Calculated properties

PBEsol ΔSCF on r2SCAN+rVV10 geometries run on bare (010) β-Ga2O3, surface Ga atom (bonded to H and 3 O; 0.2 Å below the adsorbate-free surface's top heavy atom) beside reacted B2H6 (split into B2H5 (on O) and H (on Ga)), coverage = 0.73/nm2 (remark: its lab check passed, but had no case like this; the surface is metastable, as it has a lower form; other products may be lower) finished: Ga 2p3/2 relative binding energy (substrate line set to zero) = -0.34 eV
r2SCAN ΔSCF on r2SCAN+rVV10 geometries run on pristine In0.5Ga0.5As(110), surface Ga atom (bonded to 3 As, and to O of the adsorbate; 0.6 Å below the adsorbate-free surface's top heavy atom) beside intact adsorbed acetic acid, coverage = 0.69/nm2 (remark: its lab check passed, but had no case like this; the alloy is an ordered stand-in) finished: Ga 2p3/2 relative binding energy (substrate line set to zero) = 0.14 eV, initial-state contribution to the Ga 2p3/2 core-level shift relative to the substrate peak = -0.21 eV, ΔBE_final(Ga 2p3/2) vs. substrate peak = 0.35 eV
HSE06 ΔSCF on r2SCAN+rVV10 geometries run on amorphous InGaZnO4 with 6.9 OH per nm², surface Ga atom (bonded to 3 O, and to N of the adsorbate; 1.0 Å below the adsorbate-free surface's top heavy atom) beside the adsorbed product of the step O-H* + O-Zr(NMe2)3* → (O)2Zr(NMe2)2* + HNMe2 (earlier: Zr(NMe2)4 binds at O-H and loses NMe2 as HNMe2), coverage 0.86 per nm² (remark: its lab check passed, but had no case like this; one small patch, and a learned potential made the glass; the surface is metastable, as it has a lower form; the product may have lower forms) finished: Ga 2p3/2 relative binding energy (substrate line set to zero) = 0.37 eV
HSE06 ΔSCF on r2SCAN+rVV10 geometries run on pristine GaN(10-10), surface Ga atom (bonded to 3 N, and to O of the adsorbate; 0.1 Å above the adsorbate-free surface's top heavy atom) beside reacted RuO4 (split into O3Ru (on Ga and N) and O (on Ga)), coverage = 1.01/nm2 (remark: its lab check passed, but had no case like this; other products may be lower; less sure, as electrons probably drifted into a level that the hole pulls down) finished: Ga 2p3/2 relative binding energy (substrate line set to zero) = 0.97 eV
r2SCAN ΔSCF on r2SCAN+rVV10 geometries run on hydrogen-passivated Ge(100)-2×1 surface with a single H on every dimer atom, Ga atom (in C2H6Ga; bonded to 2 C, and to Ge of the surface) of the adsorbed product of the step Ge-H* + GaMe3 → Ge-GaMe2* + CH4, coverage = 0.78/nm2 (remark: not checked against measurements; the product may have lower forms) finished: Ga 2p3/2 binding energy minus that of Ga bonded to 3 C in gaseous trimethylgallium = -1.40 eV, initial state contribution to the Ga 2p3/2 XPS shift relative to Ga bonded to 3 C in GaMe3 vapour = 0.97 eV, final-state term of the Ga 2p3/2 CLS (total minus initial-state part) relative to Ga bonded to 3 C in gaseous GaMe3 = -2.37 eV
r2SCAN ΔSCF on r2SCAN+rVV10 geometries run on pristine (101) facet of anatase TiO2, Ga atom (bonded to 3 C, and to O of the surface) of intact adsorbed GaEt3, coverage = 0.86/nm2 (remark: not checked against measurements) finished: ΔBE Ga 2p3/2 vs. isolated GaEt3 molecule (Ga bonded to 3 C) = -1.51 eV, initial-state part of the Ga 2p3/2 shift (relative to Ga bonded to 3 C in gaseous GaEt3) = -0.23 eV, final-state (screening) part of the Ga 2p3/2 shift (relative to Ga bonded to 3 C in gaseous GaEt3) = -1.28 eV
HSE06 ΔSCF on r2SCAN+rVV10 geometries run on Si0.5Ge0.5(100)-(2×1):Cl with one Cl per dimer atom, Ga atom (in C4H10Ga; bonded to 2 C, and to 2 Cl of the surface) of reacted GaEt3 (split into C4H10ClGa (with Cl from the slab, on Cl) and C2H5 (on Ge)), coverage = 0.82/nm2 (remark: not checked against measurements; one random arrangement of the alloy; other products may be lower) finished: ΔBE Ga 2p3/2 vs. isolated GaEt3 molecule (Ga bonded to 3 C) = 0.10 eV
PBEsol ΔSCF on r2SCAN+rVV10 geometries run on Si(100)-(2×1) with every dimer capped by one NH2 and one H, the NH2 groups aligned on one side of the row, Ga atom (bonded to 3 C, and to N of the surface) of intact adsorbed GaEt3, coverage = 0.85/nm2 (remark: not checked against measurements) finished: ΔBE Ga 2p3/2 vs. isolated GaEt3 molecule (Ga bonded to 3 C) = -2.79 eV